Simulation summary

HSE06 on r2SCAN geometries run on GaSb (F-43m) with Te on 6.25% of the Sb sites (1.1×10²¹ cm⁻³), periodic array of neutral dopants, at the undoped r2SCAN+rVV10 lattice, no spin-orbit coupling (remark: not checked against measurements) finished: E_c(L) − E_CBM in the undoped host = 0.178 eV, doping-induced change in the conduction valley offset E_L − E_c = 0.054 eV, height of the valley at 0.81 of the Γ-to-X distance above the bottom of the conduction band in the pure host = 0.527 eV, doping-induced shift of the conduction band valley at 0.81 of the way from Γ to X relative to the band edge = 0.064 eV
PBEsol ΔSCF on r2SCAN+rVV10 geometries run on hydroxylated monoclinic HfO2(-111), with 2.3 terminal OH, 2.3 bridging OH and 2.3 H2O per nm², Hf atom (bonded to 4 Cl, and to 2 O of the surface) of intact adsorbed HfCl4, coverage 0.76 per nm² (remark: its lab check passed, but had no case like this; its calibration, in a metal, may not carry over; a bond of the surface opens; less sure for a transition metal in a compound) finished: Hf 4f7/2 core-level binding energy (CLBE, from the surface's pre-adsorption vacuum level, aligned to one measured peak) = 21.52 eV
HSE06 ΔSCF on r2SCAN+rVV10 geometries run on bare m-ZrO₂(001) surface, surface Zr atom (bonded to 6 O, and to O of the adsorbate; 1.1 Å below the adsorbate-free surface's top heavy atom) beside reacted MeOH (split into CH3O (on Zr) and H (on O)), adsorbate coverage of 0.93 per nm² (remark: its lab check passed, but had no case like this; the surface is metastable, as it has a lower form; its calibration, in a metal, may not carry over; other products may be lower; less sure for a transition metal in a compound) finished: Zr 3d5/2 core-level binding energy (CLBE, from the surface's pre-adsorption vacuum level, aligned to one measured peak) = 187.64 eV
LAK on r2SCAN geometries run on indium gallium oxide (amorphous, 1 In per 1 Ga), O atom (bonded to 2 In and 2 Ga at 1.89 to 2.29 Å) (the lower in coupling of 2 such), sample 8, generated by quenching, no defect introduced (remark: such values missed their lab check; a learned potential made the glass) finished: ¹⁷O quadrupole coupling C_Q (eQV_zz/h) = -2.36 MHz
transition-state theory with Eckart tunneling on CCSD(T)//ωB97X-D3(BJ) run on vapor-phase conversion of CrO₂Cl₂ and SiH₂I₂ into CrO₂ClI and SiH₂ClI by exchange of ligands (remark: not checked against measurements; its basis overbinds saddles with such heavy atoms, so the barrier is probably too low) finished: log10(k_∞/cm³ molecule⁻¹ s⁻¹) at 100 °C = -28.2, log10(k_∞/cm³ molecule⁻¹ s⁻¹) at 200 °C = -25.5, log10(k_∞/cm³ molecule⁻¹ s⁻¹) at 300 °C = -23.7, log10(k_∞/cm³ molecule⁻¹ s⁻¹) at 400 °C = -22.4
r2SCAN+rVV10//rev-vdW-DF2 run on solid Fe(C18H26Si) (C18H26Si has SMILES CC1(C)C=C[C-]([Si](C)(C)[C-]2C=CC(C)(C)C=C2)C=C1), molecular crystal in the P21/c structure, primitive cell of 4 formula units (remark: the same calculation in rev-vdW-DF2 missed its lab check on differences between like compounds) finished: electronic energy change on sublimation (no vibrational terms) = 109.3 kJ/mol, enthalpy of sublimation at 298 K, estimated as the static sublimation energy minus 2RT = 104.4 kJ/mol
r2SCAN meta-GGA run on hexagonal La₂O₃ (P3̄m1), hydrogen–yttrium defect pair (Hᵢ–Y_La), charge state -1 (remark: such values missed their lab check) finished: initial-state ΔBE(O 1s) vs. defect-free crystal (single atom at r = 0.2 Å from defect center) = -0.16 eV, initial-state ΔBE(O 1s) vs. defect-free crystal (single atom at r = 2.7 Å from defect center) = -0.19 eV, initial-state E_B(defective) − E_B(pristine) for O 1s, averaged over 2 atoms 2.9 Å from the defect center = -0.09 eV, initial-state ΔBE(O 1s) vs. defect-free crystal (single atom at r = 3.2 Å from defect center) = -0.14 eV, initial-state E_B(defective) − E_B(pristine) for O 1s, averaged over 2 atoms 3.8 Å from the defect center = -0.11 eV, initial-state E_B(defective) − E_B(pristine) for O 1s, averaged over 2 atoms 4.1 Å from the defect center = -0.11 eV
LAK on r2SCAN geometries run on indium gallium oxide (amorphous, 1 In per 5 Ga), Ga atom (bonded to 4 O; 2.57 Å from the defect) at interstitial H (charge -1; as a hydroxyl; nearest metals Ga at 2.6 Å, Ga at 2.6 Å, Ga at 2.8 Å, Ga at 2.8 Å and In at 3.0 Å) (remark: such values missed their lab check; a learned potential made the glass; the structure isn't a minimum in HSE06; metals trap two of the electrons, and in HSE06 such forms are almost never as stable as charge +1; includes a lasting rearrangement of the glass) finished: nuclear quadrupole coupling constant C_Q of ⁷¹Ga = 16.1 MHz
transition-state theory on RPBE//r2SCAN+rVV10 run on α-cristobalite SiO₂(101) at a hydroxyl coverage of 4.9 nm⁻² (one OH per silanol Si), reaction O-AlH2(NMe3)* + NH3 → O-AlH(NH2)(NMe3)* + H2 (co-reactant's ligand exchange; following O-H* + AlH3(NMe3) → O-AlH2(NMe3)* + H2; the grafted Al is bonded to one O of the surface), calculated in a cell of 1.63 square nanometers (remark: r2SCAN+rVV10 missed its lab check on barriers; a barrierless path may exist) finished: base-10 logarithm of the forward reaction rate (s⁻¹ per vacant site) for the gaseous reactant at 1 Torr and 100 °C = -4.0, base-10 logarithm of the forward reaction rate (s⁻¹ per vacant site) for the gaseous reactant at 1 Torr and 200 °C = -2.9, base-10 logarithm of the forward reaction rate (s⁻¹ per vacant site) for the gaseous reactant at 1 Torr and 300 °C = -2.2, base-10 logarithm of the forward reaction rate (s⁻¹ per vacant site) for the gaseous reactant at 1 Torr and 400 °C = -1.7, lg(k/s⁻¹) for passage over the barrier from the adsorbed state at 100 °C = 4.8
HSE06 hybrid DFT run on CdMg₃Te₄ (P4̄3m), bismuth atom occupying a tellurium lattice site (Bi_Te), alloy with ordered site occupancies (remark: not checked against measurements) finished: 0–0 transition energy for electron capture starting from charge state 0 = 1.62 eV, reorganization energy for electron capture by the q = 0 defect = 0.46 eV, mean phonon energy of the q → q − 1 electron-capture transition with q = 0 = 25 meV, Huang–Rhys factor S (lower bound, electron capture, q = 0) = 18.6, classical CC-diagram barrier to nonradiative electron trapping by a defect of charge 0 = 0.73 eV, emission peak energy for radiative electron capture in charge state 0 = 1.16 eV
HSE06 hybrid DFT run on ZrSiO₄ (I4₁/amd), hydrogen–aluminum defect pair (Hᵢ–Al_Si), charge -1, spin 1/2, about C1 symmetry, nucleus: Zr with 8 O at 2.17 to 2.34 Å and 1 H at 2.49 Å, with the most spin (remark: not checked against measurements; this charge is never the stable one) finished: quadrupolar coupling constant of ⁹¹Zr = -59.5 MHz, EFG asymmetry (V_xx − V_yy)/V_zz = 0.10
r2SCAN meta-GGA run on indium zinc oxide (amorphous, 1 In per 5 Zn), O atom (bonded to 1 In and 3 Zn; 3.37 Å from the defect) at interstitial H (charge -1; as a hydroxyl; nearest metals Zn at 2.5 Å, Zn at 2.6 Å, Zn at 2.6 Å, Zn at 2.7 Å and In at 2.7 Å) (remark: such values missed their lab check; a learned potential made the glass; it may ionize in a larger cell; metals trap two of the electrons, and in HSE06 such forms are almost never as stable as charge +1; includes a lasting rearrangement of the glass) finished: ¹⁷O quadrupole coupling C_Q (eQV_zz/h) = 4.03 MHz, electric-field-gradient (EFG) asymmetry η = 0.28
r2SCAN with HSE06 band edges + a hydrogenic model with r2SCAN's band mass run on luzonite AlGa₃As₄, tellurium atom occupying an arsenic lattice site (Te_As), alloy with ordered site occupancies (remark: this method missed its lab check) finished: (+/0) donor level above the valence band = 1.66 eV, (+/0) donor level below the conduction band = 0.01 eV
r2SCAN with semicore states run on amorphous In-Ga-Zn-O (In:Ga:Zn = 1:1:2), Ga atom (bonded to 4 O at 1.81 to 1.87 Å), sample 8, generated by quenching, no defect introduced (remark: such values missed their lab check; a learned potential made the glass) finished: nuclear quadrupole coupling constant C_Q of ⁷¹Ga = 17.1 MHz
B3LYP-D4/C-PCM run on H₃PO₄-assisted hydrolysis of the Si–N bond in the SiBN cluster model Si(NH₂)₃-NHBH₂ in aqueous solution, microsolvated by 3 extra waters, 1 mol/L etchant, associative route (remark: this method missed its lab check; probably overstates the barrier, as another protonated group would leave first; ωB97M-V's Si-N barriers are far below those from measured etch rates) finished: Gibbs free energy rise ΔG (25 °C, between the two barrier-defining points of ωB97M-V) = 97.6 kJ/mol
HSE06 hybrid DFT run on N dangling bond plus added F (two Si back-bonds) near the Si₃N₄/Al₀.₂₅Ga₀.₇₅N polar-face interfaces, amorphous Si₃N₄ on Al₀.₂₅Ga₀.₇₅N(0001̄) (N face), interface no. 2, 4.6 Å from the interface into the Si₃N₄ (remark: one site in one model; the passivant doesn't stay bonded at the defect; the defect moves or rebonds away from this site) finished: net spin moment, q = -2 = 0.00 Bohr magnetons, distance from the F atom to its nearest bonded neighbor, Si, in the -2 charge state = 1.840 Å, IAO charge on the fluorine atom (q = -2) = -0.55 e